According to DFT (PBEsol), tetragonal Fe$_{3}$B in I$\bar{4}$2m, No. 121 ((100)-plane biaxial strain: -3.6%) has a near-Fermi-level density of states (DOS, window half-width ≈ 0.4 eV) of 0.973 states/eV per atom, a spin polarisation near the Fermi level of 5.77 %, a largest on-site spin moment of 1.689 μ_B, an energy difference ΔE with respect to the unstrained lattice of 30.37 meV/atom and an average in-plane stress (σ$_{xx}$ + σ$_{yy}$)/2 (tensile > 0) of -15.21 GPa.

At the DFT (r2SCAN) level, tetragonal Ti$_{2}$Co$_{5}$NiAl$_{4}$ in I4/mmm, No. 139 shows a near-Fermi-level density of states (DOS, window half-width ≈ 0.4 eV) of 0.671 states/eV per atom.